Calculated properties

With PET-OMAD-S (machine-learned potential), we obtain for Ta$_{4}$W$_{3}$ (Cm, no. 8) a VRH shear modulus G of 64.60 GPa, an isotropic Young's modulus in the Voigt–Reuss–Hill (VRH) scheme of 176.4 GPa, a Poisson's ratio from the Hill-averaged bulk and shear moduli of 0.365, an isotropic aggregate V$_{P}$ of 4.104 km/s, an isotropic aggregate V$_{S}$ of 1.891 km/s and an elastic-constant Debye temperature T$_{D}$ of 247.9 K.